{"compound": "amorphous Al₂O₃ capped with amorphous ZrO₂", "system": "O atom (bonded to 3 Al at 1.77 to 1.83 Å; 1.9 Å from the defect's centre; 3.2 Å into the amorphous Al2O3 from the interface) at an O vacancy (charge +2; 4.2 Å into the amorphous Al2O3 from the interface) in a stack", "method": "DFT-HSE06", "remark": "one small model of the interface; includes a wider rearrangement of the stack", "IAO partial charge on O in the ground state [e]": -0.90}
{"compound": "amorphous InGaZn₄O₇ capped with amorphous HfO₂", "system": "O atom (bonded to 1 Ga at 1.97 Å, 2 Zn at 1.98 to 2.06 Å and 1 In at 2.14 Å; 2.6 Å from the defect's centre; 3.5 Å into the amorphous InGaZn4O7 from the interface) at an O vacancy (charge 0; 2.7 Å into the amorphous InGaZn4O7 from the interface) in a stack", "method": "DFT-HSE06", "remark": "one small model of the interface", "IAO partial charge on O in the ground state [e]": -1.05}
{"compound": "Si(001)/SiO₂/HfO₂ stack", "system": "O atom (bonded to 1 Si at 1.57 Å and 1 Hf at 1.99 Å with an angle of 127°; 2.5 Å from the defect's centre; 0.3 Å into the amorphous HfO2 from the SiO2/HfO2 interface nearest the channel's upper face) at an O vacancy (charge 0; 2.7 Å into the amorphous HfO2 from the SiO2/HfO2 interface nearest the channel's upper face) in a stack", "method": "DFT-HSE06", "remark": "one small model of the interface", "IAO partial charge on O in the ground state [e]": -0.84}